Computed values

Compound; Space group; System; Functional; Remark; Result
CH3F adsorbate on TiN(111) capped with a saturated NH layer in place of the next N layer; -; molecularly adsorbed at 1.08 per nm²; r²SCAN+rVV10; an idealized termination; "shortest nonbonded distance from adsorbate F to surface H 2.44 Å; largest change in C-F bond length on adsorption 0.007 Å; largest change in C-H bond length on adsorption -0.001 Å"
amorphous In-Ga-Zn oxide (In:Ga:Zn = 1:3:2); -; O atom (bonded to 1 In and 2 Ga at 1.80 to 2.08 Å), defect-free, quenched sample 4; r2SCAN; "such values missed their lab check; a learned potential made the glass"; "quadrupole coupling C_Q of ¹⁷O 5.00 MHz; field-gradient asymmetry η 0.34"
diamond cubic Si; -; Va_Si-Cl_i complex, ground-state configuration in each charge state; HSE06; "the spin is unsure; a charge isn't stable at this strain"; "transition level above the valence band top at -2% biaxial strain in the (001) plane in the most favourable orientation (+2/+1) -0.005 eV; transition level above the valence band top at +2% biaxial strain in the (001) plane in the most favourable orientation (+2/+1) -0.022 eV"
InN; P63mc; inversion domain boundary of the type IDB* on (10-10), under 3% tensile strain along the plane's normal, counting the work against that constant stress, repeated every 32 Å; HSE06 on r²SCAN geometries; not checked against measurements; calculated band gap without the fault 0.519 eV
WSi2; -; ledge along [001] on the (110)-oriented surface, C11b structure, unreconstructed, one layer high, from the vicinal (530) surface with terraces 9.1 Å wide, for the W atom with 6 neighbours within 3.13 Å; PBEsol; -; "outward displacement from the bulk site (normal to the vicinal surface) -0.18 Å; mean change in its bond lengths from the bulk -3.4 %; centre of its occupied d states (relative to the Fermi level) -2.21 eV"
amorphous InGaZnO4 (cooled at 3 K/ps); -; "O atom (bonded to 3 In and 1 Zn; 3.13 Å from the defect) at an O vacancy (charge +2; the missing O was bonded to 1 In, 1 Ga and 2 Zn; nearest metals Ga at 1.9 Å, In at 2.1 Å, Zn at 2.5 Å, Zn at 2.5 Å and In at 3.7 Å)"; r2SCAN; "not checked against measurements; a learned potential made the glass; without the cell's charged background, about 0.2 eV higher per unit of positive charge; with the core hole its sign may differ"; "initial-state O 1s binding-energy shift (relative to its element's mean in the defect-free film) 0.22 eV; initial-state O 1s binding-energy shift (relative to the same atom without the defect) -0.06 eV"
gaseous RuH(OB(OSiH3)2)(chd)(CO)2; -; chd: 1,3-cyclohexadiene; ωB97X-D3(BJ); a species has a lower, rearranged form; dipole moment 5.64 D
CuAu-ordered AlGaAs2; -; point defect Ir_Al, ordered alloy; r2SCAN; this charge state isn't settled; "Bader charge of the Ir atom (defect charge 0) -0.26 e; Bader charge of the Ir atom (defect charge -1) -0.25 e"
bare Ru(0001); -; "surface Ru atom (bonded to 9 Ru, and to Cl of the adsorbate; level with the adsorbate-free surface's top heavy atom; one of 6 alike) beside reacted WCl5 (split into Cl3W (on Ru) and 2 × Cl (on Ru)), coverage 0.99 per nm²"; r²SCAN+rVV10; other products may be lower; "shortest bond length Ru-Ru 2.56 Å; longest bond length Ru-Ru 2.74 Å; bond length Ru-Cl (to the adsorbate) 2.51 Å"
pyridine adsorbed on amorphous SiO2 with 4.1 F per nm²; -; coverage 0.69 per nm², intact; RPBE-D3//r²SCAN+rVV10; "not checked against measurements; one small patch, and a learned potential made the glass; the surface is metastable, as it has a lower form"; adsorption energy (negative if bound) -0.50 eV
gas-phase ion-pair formation e⁻ + NMe2 → MeN=CH2⁺ + H⁻ + e⁻; -; parent molecule: dimethylaminyl radical; r²SCAN-D4//ωB97X-D3(BJ); not checked against measurements; thermochemical threshold energy at 0 K 9.70 eV
4-layer stack of InSe in AbbA BccB CbbC BaaB stacking; -; stacking sequence read from the bottom up, capital letters denote anions; HSE06 on r²SCAN+rVV10 geometries; not checked against measurements; "mean electrostatic potential at layer 2's atoms minus layer 1's (from the bottom) 13.0 mV; mean electrostatic potential at layer 3's atoms minus layer 2's (from the bottom) 0.6 mV; mean electrostatic potential at layer 4's atoms minus layer 3's (from the bottom) -12.7 mV"
wz-GaN with a cation-site Sc concentration of 20.8%; -; no applied stress, one SQS realization with cell contents Ga38Sc10N48; HSE06; the same calculation in r2SCAN+rVV10 missed its lab check; "optical permittivity perpendicular to c 5.28; optical permittivity along c 5.40"
one adsorbed Au atom on an Ta(110) substrate; -; -; PBEsol; the same calculation in r2SCAN+rVV10 missed its lab check on metal adatoms; adsorption energy from the free atom (negative if bound) -4.611 eV
Ga3Au6Sr2; R-3c, rhombohedral; DFT-r2SCAN optimised crystal structure; LAK + Boltzmann transport with a constant relaxation time; the same calculation in r2SCAN missed its lab check on Hall coefficients for a constant mean free path; "ordinary weak-field Hall coefficient at 295 K (negative if electron-like) (field along a) -13.5 ×10⁻¹⁰ m³/C; ordinary weak-field Hall coefficient at 295 K (negative if electron-like) (field along c) -4.48 ×10⁻¹⁰ m³/C; ordinary weak-field Hall coefficient at 295 K (negative if electron-like) (averaged over directions) -10.5 ×10⁻¹⁰ m³/C"
antipolar orthorhombic (Pbca) Hf0.5Zr0.5O2 with Ti on 6.25% of the cation sites; -; clamped to the polar phase's (111) plane at -2% biaxial strain, in its own lowest orientation, one quasi-random Hf15Zr15Ti2O64 cell; r²SCAN+rVV10; -; "effective coordination number of Ti 6.4; mean bond length of Ti 2.030 Å; effective coordination number of Hf 6.8; mean bond length of Hf 2.121 Å; effective coordination number of Zr 6.8; mean bond length of Zr 2.132 Å"
interstitial H in a stack with an a-Al2O3 dielectric and Mo(110) top and bottom electrodes; -; 2.7 Å deep in the electrode from interface 1, areal density 8.9×10¹³ cm⁻²; r2SCAN; "one site in one model; only its sign was checked against measurements"; shift of the electron barrier (positive if the effective work function rises) 0.03 eV
Si at the coincidence interface between Ru(0001) and bcc Ta(110); -; one solute per 0.76 nm² of interface, lattice-matched at 6:5 surface cells with a 19.5° twist, mismatch strain of 0.2% and -1.8% taken up by Ta; RPBE; "not checked against measurements; an idealized interface, with no sites tried inside the Ta"; segregation energy from a substitutional site in bulk Ru (negative if bound) (most stable site) -0.44 eV
dissociation of an isolated RuClBr molecule into RuCl and Br⁻ upon capture of a free electron; -; -; CCSD(T)//ωB97X-D3(BJ); not checked against measurements; thermochemical threshold energy at 0 K 0.23 eV
amorphous Ga-Zn mixed oxide with a molar Ga-to-Zn ratio of 2:1; -; "Ga atom (neighbours O at 1.86, 1.86, 1.89 and 1.94 Å; nearest metal Ga at 3.09 Å; 4.28 Å from the defect) at an O vacancy (charge +1; the missing O was bonded to 2 Ga and 2 Zn; nearest metals Ga at 1.8 Å, Ga at 2.0 Å, Zn at 2.5 Å, Zn at 2.5 Å and Zn at 2.8 Å)"; HSE06 on r²SCAN geometries; "a learned potential made the glass; this form is never the stable one in HSE06"; "net s spin on the atom (in its PAW sphere) 0.020 electrons; net p spin on the atom (in its PAW sphere) 0.013 electrons; net d spin on the atom (in its PAW sphere) 0.001 electrons"
Ta(NtBu)(NEt2)3 adsorbed on bare monoclinic ZrO2(-111); -; coverage 0.56 per nm², reacted: split into TaC12H29N3 (on O and Zr) and C4H10N (on Zr), 1 Ta-N bond opened; r²SCAN+rVV10; "not checked against measurements; other products may be lower"; reactive adsorption energy from the gas (negative if exothermic) -2.96 eV
the reaction CH3C(O)O* → CH2C(O)O* + H* on Mo(111); -; -; harmonic transition-state theory on r²SCAN+rVV10//rev-vdW-DF2; the same calculation in rev-vdW-DF2 missed its lab check on barriers; "log10 of the forward rate constant in s⁻¹ (200 °C) 4.1; log10 of the forward rate constant in s⁻¹ (300 °C) 5.5; log10 of the forward rate constant in s⁻¹ (400 °C) 6.4; log10 of the backward rate constant in s⁻¹ (300 °C, per site at unit coverages) 1.4"
H-covered diamond(111); -; neutral Ge atom on C's site, computational cell spanning 0.88 nm^2; HSE06-D3(BJ)//r²SCAN+rVV10; its k-points omit Γ, so the gap may be too wide; "calculated gap of the thin slab with its surface states (with Ge in the top atomic layer) 3.37 eV; highest occupied level of the slab (with Ge in the top atomic layer, relative to vacuum) -4.05 eV; lowest unoccupied level of the slab (with Ge in the top atomic layer, relative to vacuum) -0.68 eV; calculated gap of the thin slab with its surface states (with Ge in the second atomic layer) 3.41 eV; highest occupied level of the slab (with Ge in the second atomic layer, relative to vacuum) -4.03 eV; lowest unoccupied level of the slab (with Ge in the second atomic layer, relative to vacuum) -0.62 eV"
β-Si3N4(0001) with 6.0 NH2 and 6.0 NH per nm², after replacing 0.7 NH2 per nm² by Br; -; 1.50 nm² cell; HSE06//r²SCAN+rVV10; -; shift of the vacuum level from the unmodified surface (against the potential deep in the slab) 0.34 eV